Computed values

trigonal CdCl6CsSc (P312) / evGW0@r2SCAN / calculated band gap 7.6 eV
orthorhombic Al2RhRu2Ti (Cmmm) / GGA-PBEsol / DOS within ~0.2 eV of EF 0.415 states/eV per atom / Hill shear modulus 112.6 GPa / isotropic Young's modulus in the Voigt–Reuss–Hill (VRH) scheme 289.0 GPa / Voigt-Reuss-Hill Poisson ratio ν_VRH 0.283 / polycrystalline P-wave velocity 6.682 km/s / polycrystalline shear wave velocity 3.674 km/s
orthorhombic HfO3Sr (Cmcm), +1.5% biaxial strain in the (010) plane / r2SCAN meta-GGA / unit-cell parameter a 8.252 Å / length of lattice vector b 8.139 Å / c lattice constant 8.306 Å / ρ_calc 7.479 g cm⁻³ / nearest-neighbor distance averaged over all atoms 2.191 Å / shortest center-to-vertex distance in the Hf coordination polyhedron 2.066 Å; vs expt.: unstrained HfO3Sr (perovskite): density 7.74 g/cm³ (from unit-cell volume)
rhombohedral Bi2S3 (R-3c), +1.6% uniaxial strain along [0001] / r2SCAN meta-GGA / energy relative to the unstrained structure 0.625 meV/atom / longitudinal stress in uniaxial tension (+) or compression (−) 0.461 GPa
BiNbO4 (Cmc21) / HISS (remark: doubtful) / CBM effective mass 0.94 m_e
monoclinic AsGe5Nb3 (C2) / HISS / mean atomic volume 16 Å³ per atom
trigonal C2NTi3 (P-3m1) / GGA-PBEsol / ρ_calc 5.186 g cm⁻³ / nearest-neighbor distance averaged over all atoms 2.121 Å / unit-cell parameter a 3.014 Å / c lattice constant 7.391 Å / mean Ti-site bond distance (CN = 6) 2.132 Å
rhombohedral AuLaO2 (R-3m), +1.5% biaxial strain in the (0001) plane, other dimensions held / BLYP / lowest zone-centre optic mode frequency (negative when imaginary) 76.25 cm^-1
monoclinic S6Te2Zr (C2/m), -2% biaxial strain in the (001) plane / PET-OMat-S+D3(BJ) (machine-learned potential) / lowest zone-centre optic mode frequency (negative when imaginary) 53.55 cm^-1
monoclinic Ga2O4Sr (C2) / GGA-PBEsol / εs 14; vs expt.: Ga2O4Sr (P21/c): static permittivity 9.2 (ceramic, microwave frequency, sintered at 1275 C)
orthorhombic AgO2Pd (Pmmm), +1% biaxial strain in the (001) plane / MACE-MPA-0 (machine-learned potential) / lowest zone-centre optic mode frequency (negative when imaginary) 100.7 cm^-1
orthorhombic NbNi2Si2 (Fmmm) / LDA (VWN) / calculated band gap 0.0 eV